the reaction CCN* → CN* + C* on Ir(211) / optB88-vdW//rev-vdW-DF2 (remark: not checked against measurements) / reaction energy (each species adsorbed separately): -0.48 eV
methylated amorphous SiO2 (a model of SiOCH), with 2.8 Si-CH3 and 1.4 OH per nm², reaction O-H* + SiH(NMe2)3 → O-SiH(NMe2)2* + HNMe2 (SiH(NMe2)3 = tris(dimethylamino)silane), 1.45 nm² cell / r2SCAN+rVV10 (remark: not checked against measurements; one patch of a glass that a learned potential made; the slab may have a lower form) / reaction energy (from the separated reactants to the separated products): -1.03 eV